ωB97X-D3(BJ) predicts that gaseous NbMe5⁺ (doublet, cation of: pentamethylniobium) has a shortest Nb–C bond length (central atom to ligand) of 2.079 angstrom, a maximum centre-to-ligand Nb–C distance of 2.863 angstrom, a smallest ∠(C–Nb–C) of 77 ° and a maximum C-Nb-C angle of 180 °.